compound, system, functional, TS bond length of the N–H bond that is cleaved [Å], "νi(TS), lower bound [cm-1]"
adsorbate-free Cu(111), "reaction NH2* → NH* + H* (ligand's decomposition on a metal; following NH3 → NH2* + H), 0.88 nm² cell", r²SCAN+rVV10, 1.60, 1132